| compound | symmetry | case | theory | remark | result |
|---|---|---|---|---|---|
| ordered ZnS0.5Te0.5 | P3m1 | -1.2% biaxial strain in the (11-20) plane | DFT (PBEsol) | - | volume 23.1 Å3/atom |
| Pt2CuGe | Cmmm | - | DFT (PBEsol) | - | ΔE_f -0.23 eV/atom |
| gallium niobate | I4_1md | - | DFT (PBEsol) | - | lowest Γ-point phonon frequency excluding acoustic modes (imaginary reported as negative) 36.90 cm^-1; average ε_∞ 5.756; lattice thermal conductivity (κ_xx + κ_yy + κ_zz)/3 at 300 K 3.516 W/mK; in-plane (⊥ c) lattice thermal conductivity at 300 K 3.691 W/mK; c-axis phonon thermal conductivity κ_ph at T = 300 K 3.166 W/mK; average lattice thermal conductivity of the isotopically pure crystal at 300 K 3.518 W/mK |
| Sr3Hf3Sb2P4 | P-1 | on the lattice of Ba3Hf3Sb2P4 | DFT (PBEsol) | - | calculated band gap 0.00 eV |
| Ag2SnBr6 | R-3 | at 4 GPa | r2SCAN+D3(BJ) | without LO-TO splitting | maximum zone-center phonon frequency (no LO-TO splitting) 221 cm^-1 |
| Te2Se | P6_3mc | +2% uniaxial strain along [1-100] | rVV10 | without LO-TO splitting | maximum zone-center phonon frequency (no LO-TO splitting) 176 cm^-1 |
| LaLu3Co4Si4 | I4mm | - | r2SCAN meta-GGA | - | calculated band gap 0.00 eV |
| BeCd3Te3Se | R3m | - | HLE17 | - | calculated smallest valence-to-conduction band gap at the same k-point 1.669 eV |